Simulation summary

We ran DFT (PBE) on an isolated sheet of Bi1 Sb1 Se3 and found that its VBM depth below vacuum is 5.63 eV. We ran HSE06@PBE on an isolated sheet of Hf3 Se5 Te1 (+1.6% uniaxial strain along the shortest lattice vector) and found that its VBM depth below vacuum is 5.73 eV. When a sheet of WMoTe4 (+1.5% uniaxial strain in its plane, at right angles to a shortest lattice vector, other dimensions held) is calculated with DFT (PBE), the VBM depth below vacuum is 4.80 eV. We ran DFT (PBE) on an isolated sheet of S1 Se1 Sn1 (remark: doubtful) and found that its VBM depth below vacuum is 6.12 eV. When an isolated sheet of Bi1 F2 N2 Sb1 (at the lattice parameters of BiAsN<sub>2</sub>F<sub>2</sub>) is calculated with HSE06+D3(BJ), the VBM depth below vacuum is 6.68 eV. We ran DFT (PBE) on an isolated sheet of Ga1 In3 S1 Se3 (biaxial in-plane strain ε = -2.4%) (remark: doubtful) and found that its VBM depth below vacuum is 5.73 eV. When an isolated sheet of Mo1 O2 is calculated with revPBE, the VBM depth below vacuum is 6.65 eV. When an isolated sheet of O1 Sb2 Te2 (biaxial in-plane strain ε = +1.5%) is calculated with HSE06@PBE, the VBM depth below vacuum is 5.10 eV. We ran HSE06 hybrid DFT on an isolated sheet of Mo1 S3 (biaxial in-plane strain ε = -0.5%) (remark: doubtful: the cell may not be fully relaxed) and found that its VBM depth below vacuum is 6.61 eV. We ran PW91 on an isolated sheet of Cl3 Y1 and found that its VBM depth below vacuum is 8.44 eV. When an isolated sheet of Ge1 S2 Se2 Sn1 (+2.4% uniaxial strain along the shortest lattice vector) is calculated with DFT (PBEsol), the VBM depth below vacuum is 6.09 eV. We ran PBE+D4 on an isolated sheet of Sb2 Te3 and found that its VBM depth below vacuum is 4.90 eV. When an isolated sheet of Ge1 Se1 is calculated with DFT (PBEsol), the VBM depth below vacuum is 4.30 eV. When an isolated sheet of In1 Sb1 Te3 (biaxial in-plane strain ε = -1.5%) is calculated with r2SCAN meta-GGA, the VBM depth below vacuum is 5.08 eV. When an isolated sheet of Bi2 Te3 is calculated with PBE+D3(BJ), the VBM depth below vacuum is 5.41 eV. When an isolated sheet of Bi2 Sb4 Te9 is calculated with RPBE, the VBM depth below vacuum is 4.83 eV.